{"formula": "CrZn2ScO5", "sg": "P63/mmc, No. 194", "xc": "r2SCAN meta-GGA", "total magnetic moment per atom [μB/atom]": 0.33}
{"formula": "NiCO3", "sg": "R-3c", "case": "+0.5% biaxial strain in the (0001) plane", "xc": "r2SCAN meta-GGA", "total magnetic moment per atom [μB/atom]": 0.00}
{"formula": "CoRu", "sg": "R-3m, No. 166", "case": "+3.6% shear, axes [11-20] and [1-100]", "xc": "WC", "remark": "not the ground state", "total magnetic moment per atom [μB/atom]": 0.41}
{"formula": "TaZnNdCaO6", "sg": "F-43m, No. 216", "xc": "GGA-PBE", "total magnetic moment per atom [μB/atom]": 0.30}